DFT results

crystal, symmetry, system, functional, remark, result
C30H36Br2N2O4, P-1, external pressure of 0.5 GPa, r²SCAN+D4, doubtful: the cell isn't fully relaxed, hole mass (harmonic mean over directions) 2.979 m_e
C3I3N3, R-3c, external pressure of 3 GPa, r²SCAN+D3(BJ), doubtful, hole mass (harmonic mean over directions) 1.960 m_e
CdZn7S6Se2, P3m1, -, DFT (LDA), -, hole mass (harmonic mean over directions) 0.371 m_e
CsRbCa2Bi2, P4mm, -, mBEEF, doubtful, hole mass (harmonic mean over directions) 2.371 m_e
C2F3N, Cmc2_1, external pressure of 3 GPa, r²SCAN+D3(BJ), doubtful, hole mass (harmonic mean over directions) 6.385 m_e
Ag6AsPS6, R3, at 1.5 GPa, vdW-DF2, -, hole mass (harmonic mean over directions) 0.713 m_e
RbLiCuAs, P2_1/m, +1% (001) biaxial strain, TASK, doubtful, hole mass (harmonic mean over directions) 0.354 m_e
C16H14IN3Se2, P1, -, r²SCAN+D3(BJ), doubtful, hole mass (harmonic mean over directions) 4.072 m_e
CaO, Pm-3m, at 6 GPa, DFT (r2SCAN), -, hole mass (harmonic mean over directions) 0.717 m_e
C5H5BO4, P2_1/c, -1.2% (001) biaxial strain, vdW-DF, -, hole mass (harmonic mean over directions) 2.486 m_e
SrLu2HfO6, R-3, using the SrLa2HfO6 cell parameters, DFT (r2SCAN), -, hole mass (harmonic mean over directions) 1.493 m_e; shear modulus (Hill average) 57.96 GPa; Young's modulus (Hill average) 141.9 GPa; elastic constant C11 199.9 GPa; elastic constant C12 59.65 GPa
CCl3F3Si, C2/m, -, vdW-DF-C09, -, hole mass (harmonic mean over directions) 3.089 m_e